Computed values

- Au3InBi2 (Cmcm): r2SCAN near-Fermi-level density of states (DOS, window half-width ≈ 0.4 eV) 0.355 states/eV per atom
- Nb6C5N (No. 162), neutral N_C (site 3 of 3), simulation box of 36 atoms: r2SCAN near-Fermi-level density of states (DOS, window half-width ≈ 0.4 eV) 0.397 states/eV per atom
- Mg3Ru3Ga2B (No. 157): HISS near-Fermi-level density of states (DOS, window half-width ≈ 0.4 eV) 0.255 states/eV per atom
- MgRh2BiO6 (No. 146), neutral Rh_Bi, simulation box of 40 atoms: vdW-DF-cx (remark: doubtful: the average over energy may be far from the value at the Fermi level itself, and can even change the other way) near-Fermi-level density of states (DOS, window half-width ≈ 0.4 eV) 0.344 states/eV per atom
- RuPt4Pd (No. 123), neutral V_Pd, simulation box of 54 atoms: HSE06 near-Fermi-level density of states (DOS, window half-width ≈ 0.4 eV) 0.923 states/eV per atom
- Sc4SbS3 (No. 194), neutral Sb_Sc (next to 3 S and 3 Sb), simulation box of 48 atoms: HSE06 near-Fermi-level density of states (DOS, window half-width ≈ 0.4 eV) 0.371 states/eV per atom
- SrCo2GeN (No. 63): WC near-Fermi-level density of states (DOS, window half-width ≈ 0.4 eV) 0.593 states/eV per atom
- TiMo2TaS8 (No. 187), neutral Ta_Mo, simulation box of 36 atoms: vdW-DF2 near-Fermi-level density of states (DOS, window half-width ≈ 0.4 eV) 0.435 states/eV per atom